Simulation summary

- perovskite BaZrO3 with 4 Zr replaced by Sn in a supercell of 8 formula units, space group P42/mmc, single quasi-random configuration, relaxed stress-free cell: r2SCAN+rVV10 (remark: not checked against measurements) O weight at the valence band maximum (VBM) 0.99, normalised weight w_Sn at the conduction band edge 0.44, normalised weight w_O at the conduction band edge 0.41, normalised weight w_Zr at the conduction band edge 0.14
- defective SrTiO3 in the perovskite structure with 1 O vacancy and 2 Sr-site Na per 8 f.u., space group P1, fully optimized lattice, most stable atomic arrangement found: r2SCAN+rVV10 (remark: not checked against measurements; its symmetry isn't settled) O weight at the valence band maximum (VBM) 0.99, normalised weight w_Ti at the conduction band edge 0.94
- perovskite BaZrO3 with 6 Zr replaced by Hf in a supercell of 8 formula units, space group P4/mmm, single quasi-random configuration, relaxed stress-free cell: r2SCAN+rVV10 (remark: not checked against measurements) O weight at the valence band maximum (VBM) 0.99, normalised weight w_Hf at the conduction band edge 0.50, normalised weight w_Zr at the conduction band edge 0.39, normalised weight w_Ba at the conduction band edge 0.07
- defective BaTiO3 in the perovskite structure with 1 O vacancy and 1 Ti-site Mg per 8 f.u., most stable configuration found, cell and ions fully relaxed, Cm symmetry: r2SCAN+rVV10 (remark: not checked against measurements) O weight at the valence band maximum (VBM) 0.98, normalised weight w_Ti at the conduction band edge 0.92, normalised weight w_O at the conduction band edge 0.07